DFT results

a free-standing (001) film of 6 cation layers cut from polar orthorhombic (Pca21) HfO2, polar axis c, 1×2 cell, with 2 × (OH⁻ added on the positive face and H⁺ added on the negative face), doped with 1 La for Hf and 1 interstitial H per 52 Å² cell, dopants in the outermost cation layer at the polarization's positive face by r2SCAN on r2SCAN+rVV10 geometries (remark: not checked against measurements; includes a lasting rearrangement of the host) => E_sol (from H2O and hexagonal La2O3, releasing m-HfO2) -1.917 eV per La